When Br_Te in RbSbTe2 (space group R-3m) (site fraction 1/14) is calculated with DFT-r2SCAN, the unit-cell parameter a is 4.594 Å, the c lattice constant is 25.24 Å, the average nearest-neighbor distance at the 3-coordinate dopant site is 3.350 Å and the change in average atomic volume is 1.887 %.

When Nb3Ta5N6 (space group C2/m) is calculated with rVV10, the N(E) within ~0.4 eV of E_F is 0.350 states/eV per atom.

When InTlSr2I6 (space group R3) is calculated with DFT-HSE06, the calculated widest band gap in the vicinity of the Fermi level is 4.019 eV and the calculated energy separation between the highest filled and lowest empty states is 4.019 eV.

We ran r²SCAN+SOC on Si_B in InSrB2O6 (space group R-3) (site fraction 1/8) (remark: doubtful: it includes the strain energy of another functional's geometry) and found that its substitutional energy is -1.78 eV.

When BaMg (space group P4/mmm) is calculated with rev-vdW-DF2, the N(E) within ~0.2 eV of E_F is 0.861 states/eV per atom and the average Fermi velocity is 5.005 10⁵ m/s.

When AlZnZr2 (space group Amm2) is calculated with MACE-MPA-0 (machine-learned potential), the ΔE_f is -0.36 eV/atom.

When the Al3RuNb2 (10-10) surface (space group P63/mmc) (slab thickness = 13.4 Å) is calculated with DFT-HSE06, the WF is 4.09 eV.

When the ZnPt2MgSr (100) surface (space group I-4m2) (slab thickness = 4.2 Å) is calculated with PET-MAD-S 1.6 (machine-learned potential), the surface formation energy is 1.03 J/m².

When the Al5NP3As (010) surface (space group Imm2) (slab thickness = 3.8 Å) is calculated with DFT-r2SCAN, the conduction band minimum below the vacuum level is 3.81 eV.

When the Au3YCa2 (010) surface (space group Cmmm) (slab thickness = 22.8 Å) is calculated with DFT-PBEsol, the N(E) within ~0.2 eV of E_F is 0.629 states/eV per atom.

When V_S (q = 0) (site 3 of 3) in HgBa2S3 (space group Pnma) (supercell of 48 atoms) is calculated with vdW-DF-C09, the calculated widest band gap in the vicinity of the Fermi level is 1.356 eV and the calculated energy separation between the highest filled and lowest empty states is 1.356 eV.

When Al2Ir3Mn (space group P-3m1) is calculated with PBEsol+DMFT, the largest persistent d-electron local moment in the paramagnet is 3.674 Bohr magnetons and the maximum equal-time d-shell moment is 3.820 Bohr magnetons.

When the potassium metaniobate (11-20) surface (space group R-3) (slab thickness = 10.9 Å) is calculated with DFT-r2SCAN, the surface formation energy is 0.50 J/m².

We ran LDA+U on S substituting for O (site 1 of 3) in FeSeO3F (space group P21/c) (1 in 24) (remark: not the ground state) and found that its total spin magnetic moment of the cell is 40 Bohr magnetons and its largest single-site spin moment (m_max) is 4.156 Bohr magnetons.

When the AlNi8 (001) surface (space group I4/mmm) (slab thickness = 5.2 Å) is calculated with HISS, the calculated energy gap is 0.00 eV.

We ran PET-MAD-S 1.6 (machine-learned potential) on WTaS2Se2 (space group Cm) (remark: doubtful: it includes the strain energy of another functional's geometry) and found that its ΔE_f is -0.93 eV/atom.

When Sn3Cu11LiY6Ge9 (space group P2) is calculated with r²SCAN+D3(BJ)-ATM, the N(E) within ~0.4 eV of E_F is 0.303 states/eV per atom.

When the (10-10) surface of La2CrAl3 (space group P63/mmc) (9.9 Å film) is calculated with DFT-r2SCAN, the surface formation energy is 1.01 J/m².

We ran DFT-r2SCAN on Nb_Si in tribarium silicate (space group I4/mcm) (site fraction 1/4) (remark: doubtful) and found that its largest single-site spin moment (m_max) is 0.200 Bohr magnetons.

We ran HSE06+D3 on Bi4STe2Se3 (space group Cm) and found that its mean nearest-neighbour (NN) distance of tellurium for a coordination number of 3 is 3.101 Å and its mean nearest-neighbour (NN) distance of selenium for a coordination number of 3 is 2.929 Å.

We ran DFT-r2SCAN on O_N (3-fold site) in trizirconium tetranitride (space group R-3m) (site fraction 1/28) and found that its unit-cell parameter a is 3.434 Å, its c lattice constant is 25.39 Å, its average nearest-neighbor distance at the 3-coordinate dopant site is 2.396 Å and its change in average atomic volume is 0.183 %.

We ran DFT-r2SCAN on Ti_Sc (7-fold site) in Ir3Sc4 (space group R-3m) (site fraction 1/16) and found that its substitutional energy is 0.17 eV.

We ran vdW-DF2 on the GaAuHf4N2 (11-20) surface (space group P-6m2) (slab thickness = 8.0 Å) and found that its WF is 3.92 eV.

When the CuPt2Ti (110) surface (space group P4/mmm) (slab thickness = 9.1 Å) is calculated with r²SCAN+SOC, the WF is 4.80 eV.